Computed values

At the HSE level, the lead zirconium titanium oxide Pb3ZrTi2O9 (Pmm2) shows a calculated widest gap near the Fermi level of 3.404 eV and a calculated gap between filled and empty levels of 3.404 eV.
At the WC level, body-centered cubic Au (remark: doubtful) shows a density of states within about 0.2 eV of the Fermi level of 0.281 states/eV per atom.
According to rSCAN, nitrogen incorporated on the oxygen sublattice (NO) (3-fold site) in strontium copper oxide SrCu2O3 (Cmmm) (16.7% N-doped) (remark: doubtful) has a density of states within about 0.4 eV of the Fermi level of 0.313 states/eV per atom.
According to GGA-PBE, the cadmium manganese sulfide Cd2MnS3 (P3m1) (remark: not the ground state) has a formation energy of -0.61 eV per atom.
According to r2SCAN+D3(BJ), the (100) surface of CdHgS2 (Pca21) (10.8 Å film) (remark: doubtful: it includes the strain energy of another functional's geometry) has a surface energy of 0.41 J/m².
According to r²SCAN, Al substituting for Ge (site 3 of 5) in Ge5Si3 (P3m1) (20% Al) has a calculated gap between filled and empty levels of 0.000 eV.
At the GGA-PBE level, the (010) surface plane of niobium tungsten molybdenum silicide NbW2MoSi8 (Cmmm) (4.0 Å thick) shows a work function of 4.48 eV.
At the PBE+D3(BJ) level, a two-dimensional (2D) nanosheet of Bi2Te3-type In2Te3 (R-3m) (3-layer stack) shows a work function of 5.23 eV.
At the GGA-PBEsol level, Pu2C3-type La2C3 shows a density of states within about 0.4 eV of the Fermi level of 0.641 states/eV per atom.
According to GGA-PBE, the Ni-Cu compound NiCu (Pm-3m) has a net magnetic moment of 0.05 μB per atom.
According to rVV10, the neutral selenium vacancy (VSe) (site 1 of 2) in Sn2S2SeTe (P1) (pure-element reservoirs, 24-atom supercell) has a formation energy of 0.88 eV.
According to HSE, the (010) surface plane of cotunnite-type CaH2 (Pnma) (5.3 Å thick) has an ionization potential of 4.92 eV.
At the SevenNet-l3i5 (machine-learned potential) level, Li substituting for Ni (site 1 of 2) in CoNi3Si8 (Cmmm) (1 in 6) shows a substitution energy of 1.94 eV.
At the r²SCAN level, the (100) surface of WIrO4 (Cmmm) (9.9 Å film) (remark: doubtful: it includes the strain energy of another functional's geometry) shows a surface energy of 2.05 J/m².
According to GGA-PBE, the neutral carbon vacancy (VC) (site 1 of 3) in tantalum niobium carbide TaNb3C3 (R3m) (biaxially strained by +1.5% in the (0001) plane (ordered-cell indices), supercell of 28 atoms, chemical potentials of the pure elements) has a formation energy of 1.80 eV.
According to GGA-PBEsol, Cd2ZnSeTe2 (Imm2) has a calculated smallest direct gap of 0.642 eV.